Computed values

When FeZnGe2O6 [C2/c] is calculated with r2SCAN+U, the mean Fe spin magnetic moment including the spin polarization it induces is 4 μ_B.

When TlSrPSe4 [P21/m] is calculated with r2SCAN+rVV10, the mean Bader atomic volume of thallium is 30.5 Å3, the mean Bader atomic volume of strontium is 19.6 Å3, the mean Bader atomic volume of phosphorus is 14.5 Å3 and the mean Bader atomic volume of selenium is 33.6 Å3.

When MnFeSi2 [P4/mmm] is calculated with r2SCAN, the Fermi-level DOS projected onto Mn 3d orbitals (per eV per Mn atom) is 0.92, the Fermi-level DOS projected onto Fe 3d orbitals (per eV per Fe atom) is 0.36 and the Fermi-level DOS projected onto Si 3p orbitals (per eV per Si atom) is 0.080.

When NaSbBr4 [C2/c] is calculated with HSE06, the calculated VBM–CBM gap is 3.42 eV.

We ran r2SCAN on Zn3PtNb12 [Pmmm] and found that its bare plasma frequency ω_pl is 3.16 eV, its v_F,rms is 2.67 ×10⁵ m/s, its figure of merit ρ_0λ is 14.7 ×10⁻¹⁶ Ω m², its lowest plasma frequency ω_p is 2.55 eV, its maximum Drude plasma frequency is 3.65 eV and its ρλ product along the best axis is 11.2 ×10⁻¹⁶ Ω m².

When Ni4Sb3Se5 [R3] is calculated with r2SCAN, the color coordinate L* is 78, the redness (a*) is 1, the CIELAB b* is -1 and the C* value in CIELAB color space is 2.

When ordered BaPd2Sb1.5P0.5 [P-4m2] is calculated with r2SCAN, the principal component of the electric field gradient at the barium site is 0.66 ×10²¹ V/m², the (V_xx − V_yy)/V_zz at the Ba site is 0.17, the magnitude of the Ba quadrupole coupling constant is 3.77 MHz, the highest NQR transition frequency for Ba is 1.89 MHz, the principal component of the electric field gradient at the phosphorus site is -5.74 ×10²¹ V/m² and the (V_xx − V_yy)/V_zz at the P site is 0.00.

We ran HSE06 on CoS2O8 [C2/m] and found that its calculated direct gap E_g^dir is 2.44 eV.